Simulation summary

Formula; Case; Method; Remark; Lower limit of log_10[R_uptake(Mo(110))/R_uptake(AlN)] at 400 °C; Lower limit of log_10[R_uptake(Mo(110))/R_uptake(AlN)] at 550 °C; Upper limit of log10 of the uptake rate on Mo(110) over that on AlN at 400 °C; Upper limit of log10 of the uptake rate on Mo(110) over that on AlN at 550 °C
bare Mo(110) versus AlN(0001), with NH2 on three in four of the top Al atoms and NH3 on the rest; "initial uptake of MoCl5 after the inhibitor pyridine (100 Pa; a full layer wherever it stays), precursor at 10 Pa"; transition-state theory on rev-vdW-DF2//r2SCAN+rVV10 (no better than guessing on published processes); "this method missed its lab check on sticking probabilities; first steps on ideal surfaces, not a film's selectivity; the limits are for a further step that takes 1 s or no time; this approach missed its lab check on selectivity; uptake on AlN may be too low; uptake on Mo(110) may be too high"; -1.9; -3.9; 4.7; 4.7